Computed values

beta-Si3N4, Hf_Si–C_Si complex, charge -3, spin 1/2, about C1 symmetry, nucleus: Hf with 5 N at 2.03 to 2.32 Å, part of the defect, 3.17 Å from the atom with the most spin
functional: hybrid DFT (HSE06)
atomic spin population (Voronoi partitioning): 0.064 electrons
net p-electron spin within the atom's projector augmented-wave sphere: 0.004 electrons
atomic d spin population ρ_d (PAW sphere): 0.049 electrons